Computed values

Q: What does r²SCAN + spin-orbit coupling + Boltzmann transport with a constant mean free path give for CeCo4B4-type YRh₄B₄ (r2SCAN-relaxed structure) (remark: the same calculation in r2SCAN missed its lab check)?
A: The ordinary weak-field Hall coefficient at 295 K (negative if electron-like) (field along a) is 0.067 ×10⁻¹⁰ m³/C, the ordinary weak-field Hall coefficient at 295 K (negative if electron-like) (field along c) is -3.49 ×10⁻¹⁰ m³/C and the ordinary weak-field Hall coefficient at 295 K (negative if electron-like) (averaged over directions) is -1.12 ×10⁻¹⁰ m³/C.

Task: estimate the CCSD(T)//ωB97X-D3(BJ) result for the gas-phase ion-pair formation e⁻ + SiH(NEt2) → SiH⁻ + NEt2⁺ (rearranged) + e⁻ (remark: not checked against measurements).
Answer: thermochemical threshold energy at 0 K 7.95 eV

Task: estimate the DFT-HSE06 result for a substitutional Ca impurity at the Hf site in monoclinic hafnium dioxide (spin state with total moment 1 μB for defect charge -1 and 0 μB for defect charge -2) (remark: one charge is never the lowest (negative U); from an extrapolated curve; such values missed their lab check).
Answer: relaxation energy (charge -1, from the geometry of charge -2) 0.96 eV and Huang Rhys factor (charge -1, from the geometry of charge -2) 28

Q: What does PBE0-D3(BJ)//ωB97X-D3(BJ) give for the gas-phase dissociative electron attachment e⁻ + MoEtCl4 → MoEtCl3 + Cl⁻ (remark: not checked against measurements)?
A: The thermochemical threshold energy at 0 K is -1.36 eV.